| compound | method | remark | activation energy from the adsorbed reactant [eV] |
|---|---|---|---|
| loss of one Cl atom from adsorbed AlCl<sub>2</sub> to the Mo(110) surface, leaving AlCl* and Cl* | optB88-vdW//rev-vdW-DF2 | the same calculation in rev-vdW-DF2 missed its lab check | 0.02 |